VReS2Se2, atomically thin sheet | DFT-PBEsol (remark: doubtful) | ionization potential: 5.76 eV
zirconium diselenide, atomically thin sheet, at the lattice parameters of SnSe2 | DFT-HSE06 | ionization potential: 6.31 eV
GeGaSbTe4, atomically thin sheet, under an in-plane biaxial strain of +3.6% | RPBE+SOC (remark: doubtful) | ionization potential: 5.05 eV
WSSe, atomically thin sheet, under an in-plane biaxial strain of +1.2% | DFT-PBEsol (remark: doubtful) | ionization potential: 5.83 eV
CdZnCl4, atomically thin sheet, under an in-plane biaxial strain of +1% | DFT-r2SCAN | ionization potential: 8.31 eV
GeBi2Te4, atomically thin sheet | PW91 | ionization potential: 5.31 eV
Zr2S2SeTe, atomically thin sheet, under an in-plane biaxial strain of +6% | BLYP (remark: doubtful) | ionization potential: 5.34 eV
W2Se3S, sheet, +1% biaxial strain in its plane | HSE06@PBE | ionization potential: 5.41 eV
WMoO6, sheet, +1.2% uniaxial strain along a shortest lattice vector | DFT-r2SCAN (remark: doubtful) | ionization potential: 8.46 eV
SnO, sheet | PW91 | ionization potential: 5.08 eV
SbInSe2Te, atomically thin sheet | DFT-HSE06 (remark: doubtful) | ionization potential: 5.00 eV
W2MoTe2SSe3, atomically thin sheet, under an in-plane biaxial strain of -1.5% | SCAN (remark: doubtful) | ionization potential: 5.04 eV